Computed values

With RPBE//rev-vdW-DF2, we obtain for SiH3SiHSiH3 adsorbed on Ni/Si-terminated NiSi(010) (axes b < a < c) (remark: the same calculation in rev-vdW-DF2 missed its lab check; the surface itself rearranges; a bond is so stretched that an adsorbate may be little more than its pieces; some starts fell apart, so it may be short-lived) a formation energy relative to SiH₄(g) and H₂(g) of -0.58 eV.